Calculated properties

Si-I, selenium-gold pair (Se_Si–Au_Si), charge +2, spin 1/2, about Cs symmetry, nucleus: Si with 4 Si at 2.35 to 2.36 Å, 3.74 Å from the atom with the most spin by r2SCAN on HSE06 geometries (remark: the isotropic part lacks core polarization) -> ²⁹Si Fermi contact term -12.1 MHz, anisotropic ²⁹Si hyperfine constant b (A∥ = a + 2b) -3.35 MHz
3C-SiC (space group F-43m, no. 216), substitutional gallium on the silicon site (Ga_Si), 3C polytype, charge 0, spin 1/2, about C3v symmetry, nucleus: Si with 4 C at 1.86 to 1.90 Å, 1.86 Å from the atom with the most spin, mean of 3 alike by r2SCAN on HSE06 geometries (remark: the isotropic part lacks core polarization) -> ²⁹Si Fermi contact term 16.7 MHz, anisotropic ²⁹Si hyperfine constant b (A∥ = a + 2b) -0.67 MHz
beta-Si3N4, substitutional silver on the silicon site (Ag_Si), charge +1, spin 2, about Cs symmetry, nucleus: Si with 4 N at 1.71 to 1.74 Å, 4.14 Å from the atom with the most spin, mean of 2 alike by r2SCAN on HSE06 geometries (remark: the ground state is unsure; the isotropic part lacks core polarization) -> ²⁹Si Fermi contact term 4.81 MHz, anisotropic ²⁹Si hyperfine constant b (A∥ = a + 2b) -0.25 MHz